{"compound": "gaseous BCl2(NEtMe)", "system": "name: dichloro(ethylmethylamino)borane", "method": "binary-encounter-Bethe (BEB) theory on Hartree-Fock orbitals with an ωB97M-V threshold", "remark": "this method missed its lab check", "maximum total electron-impact ionization cross section [Å²]": 17.4}
{"compound": "gaseous AlMe2(OPh)", "system": "name: dimethyl(phenoxo)aluminium", "method": "binary-encounter-Bethe (BEB) theory on Hartree-Fock orbitals with an ωB97M-V threshold", "remark": "this method missed its lab check", "maximum total electron-impact ionization cross section [Å²]": 22.3}
{"compound": "gaseous SiMe3(iBu)", "system": "name: isobutyltrimethylsilane", "method": "binary-encounter-Bethe (BEB) theory on Hartree-Fock orbitals with an ωB97M-V threshold", "remark": "this method missed its lab check", "maximum total electron-impact ionization cross section [Å²]": 22.6}
{"compound": "gaseous SiH", "system": "name: silylidyne radical", "method": "binary-encounter-Bethe (BEB) theory on G0W0 levels//ωB97X-D3(BJ)", "remark": "this method missed its lab check", "maximum total electron-impact ionization cross section [Å²]": 4.90}